Computed values

Crystal, Space group, Functional, E_f [eV per atom]
hexagonal Au2Sb, #194, PBEsol, 0.01